DFT results

According to MACE-MPA-0 (machine-learned potential), Ga6Ir2CeLa (Amm2, #38) has a Hill shear modulus of 24.29 GPa, a VRH Young's modulus of 66.12 GPa, a highest Gamma-point phonon wavenumber of the calculated cell of 239.4 cm-1, a mixing energy relative to LaIrGa3 and CeIrGa3 in the I4mm structure of 3.413 meV per atom, a ν_VRH of 0.361 and a longitudinal sound velocity v_l (polycrystalline) of 3.516 km/s. According to r²SCAN, YBa2SbO6 (R-3, #148) has a Hill shear modulus of 85.43 GPa, a VRH Young's modulus of 214.2 GPa, a C11 of 254.4 GPa, a C12 of 87.23 GPa and a C13 of 93.80 GPa. At the MACE-MPA-0 (machine-learned potential) level, PdNbSi (P-62m, #189) shows a Hill shear modulus of 76.22 GPa, a VRH Young's modulus of 202.1 GPa, a C11 of 264.0 GPa, a C12 of 136.1 GPa, a C13 of 171.6 GPa and a C33 of 254.9 GPa. At the PET-OMat-S (machine-learned potential) level, ScYCS (R3m, #160) shows a Hill shear modulus of 77.07 GPa, a VRH Young's modulus of 187.3 GPa, a C11 of 211.9 GPa, a C12 of 64.30 GPa, a C13 of 56.76 GPa and a C33 of 207.7 GPa. At the PET-OMAD-S (machine-learned potential) level, TaZrN2 (P-3m1, #164) shows a Hill shear modulus of 164.1 GPa, a VRH Young's modulus of 408.6 GPa, a C11 of 441.1 GPa, a C12 of 126.1 GPa, a C13 of 183.4 GPa and a C33 of 572.4 GPa. At the vdW-DF-cx level, ZnK4Sb2 (R-3m, #166) shows a Hill shear modulus of 5.58 GPa, a VRH Young's modulus of 14.84 GPa, a C11 of 26.24 GPa, a C12 of 8.94 GPa and a C13 of 6.53 GPa. According to PET-OMAD-S (machine-learned potential), Mg2CdS2Se (R3m, #160) has a Hill shear modulus of 15.94 GPa, a VRH Young's modulus of 43.48 GPa, a C11 of 76.17 GPa, a C12 of 44.85 GPa, a C13 of 38.57 GPa and a C33 of 82.92 GPa. According to MACE-MPA-0 (machine-learned potential), Rb4HgP2 (R-3m) has a Hill shear modulus of 6.32 GPa, a VRH Young's modulus of 16.49 GPa, a C11 of 23.76 GPa, a C12 of 10.04 GPa, a C13 of 6.86 GPa and a C33 of 31.60 GPa.